1. Zr4RhAl (I422): r2SCAN imaginary dielectric function ε2 (interband only) at 3 eV 14, imaginary dielectric function ε2 (interband only) at 5 eV 10
2. Ra₂CmSbO₆ (Fm3̄m, cubic): r2SCAN Cm spin moment magnitude (with SOC) 6.16 μB
3. Ca₂MgGa₃ (Cm, monoclinic): r2SCAN orbital-resolved DOS at EF for Ca 3d (eV⁻¹ per Ca atom) 0.28, orbital-resolved DOS at EF for Ga 4s (eV⁻¹ per Ga atom) 0.023, orbital-resolved DOS at EF for Ga 4p (eV⁻¹ per Ga atom) 0.34
4. La₂PdSi₃ (Imm2, orthorhombic): r2SCAN minimum Si–Si interatomic distance 2.37 Å, nearest-neighbour bond length d(Pd–Si) 2.41 Å, nearest-neighbour bond length d(La–Si) 3.20 Å, nearest-neighbour bond length d(La–Pd) 3.21 Å
5. PtBi₄ (I4₁/a, tetragonal): r2SCAN+rVV10 colour parameter L* 82, color coordinate a* 1, CIE b* -1, C*ab 2
6. Rb₂TeS₄ (C2/m, monoclinic): r2SCAN+rVV10 ΔEf -0.76 eV atom⁻¹
7. Tl₈PaSe₆ (R3̄, rhombohedral): HSE06 calculated Eg (direct) 1.54 eV
8. SrFeN₃ (Cmcm, orthorhombic): HSE06 calculated Eg 1.51 eV
9. C₁₄H₁₅IO₄S (P1̄, triclinic): r2SCAN+rVV10 calculated minimum direct band gap with spin-orbit coupling 3.67 eV
10. Pd₂PtGe₂ (Cmc2₁, orthorhombic): r2SCAN mean net atomic charge of Pd from Bader analysis -0.24 e, mean net atomic charge of Pt from Bader analysis -0.56 e, mean net atomic charge of Ge from Bader analysis 0.52 e
11. BiIrS₂ (R3̄m, rhombohedral): r2SCAN mean net atomic charge of Bi from Bader analysis 0.43 e, mean net atomic charge of Ir from Bader analysis 0.61 e, mean net atomic charge of S from Bader analysis -0.52 e
12. Y5Sc4Pd4 (I4/m): r2SCAN average Bader volume per Y atom 19.8 Å³, average Bader volume per Sc atom 18.0 Å³, average Bader volume per Pd atom 35.8 Å³